Simulation summary

* Ta5Zr (Cmmm), on the lattice of Ta5Nb: PBEsol lowest optical phonon at the zone centre (negative if imaginary) 65.33 cm⁻¹